Computed values

[DFT-r2SCAN] Fe₂LaNP(100) surface (No. 63), 3.7 Å film: surface energy γ = 1.6 J m-2
[PET-OMat-S (machine-learned potential)] BiPSb₂Y₄ (No. 123): bulk elastic modulus = 60 GPa
[DFT-r2SCAN] RbBeCl3 (Cmc21), (010) surface, 6.9 Å film: CBM depth below vacuum = 0.9 eV
[DFT-r2SCAN] O₅Ru₂ (No. 15), N on the O site (NO) (site 3 of 3), 1 in 20: ΔE_sub = 3.0 eV
[r2SCAN+D4] BiI₆InRb₂ (No. 146), Br on the I site (BrI) (site 2 of 2), 1 in 24: ΔE_sub = -0.4 eV
[PET-OMat-S (machine-learned potential)] Al₈FeOs₂Ru (No. 6): V/N = 14 Å^3/atom
[DFT-r2SCAN] Mn7P4 (P-6m2): density of states N(E) averaged over approximately EF ± 0.4 eV = 0.508 states/eV per atom, spin polarization near EF = -16.89 %, highest spin moment of any atom = 3.936 μB
[DFT-HSE06] MgMnPd₆(100) surface (No. 107), 3.9 Å film: density of states N(E) averaged over approximately EF ± 0.2 eV = 0.328 states/eV per atom, spin polarization near EF = -12.03 %, highest spin moment of any atom = 4.464 μB
[DFT-PBEsol] Al₇Co₅Ni₂ (No. 2), neutral vacancy on the Ni sublattice (VNi), 28-atom cell: spin polarization near EF = 0.18 %
[PET-OMat-S (machine-learned potential)] Ni4MnFe3 (I4/mmm) (remark: doubtful: the cell and its end members may not have kept one structure): mixing energy relative to NiFe and NiMn in the P4/mmm structure = 19.76 meV atom⁻¹
[HISS] InAl2As3 (Pmn21), (010) surface, 12.4 Å film: CBM depth below vacuum = 3.9 eV
[DFT-r2SCAN] B11 AuTi (No. 129), Bi on the Au site (BiAu), 25% Bi: a-axis lattice constant = 3.430 Å, c-axis lattice parameter = 6.174 Å, average nearest-neighbor distance at the 14-coordinate dopant site = 3.093 Å, ΔV_atom/V_atom = 7.932 %
[r2SCAN+rVV10] FeNbScSi₂ (No. 12): V/N = 15 Å^3/atom
[DFT-HSE06] CaMnF6 (C2/m), (100) surface, 7.8 Å film: net magnetization = 0.4 μB per atom
[DFT-HSE06] CdCu₂S₄Si(100) surface (No. 121), 8.1 Å film: valence band maximum below the vacuum level = 6.5 eV
[DFT-PBEsol] Ir₂RuW₃(101) surface (No. 123), 10.7 Å film: workfunction = 4.7 eV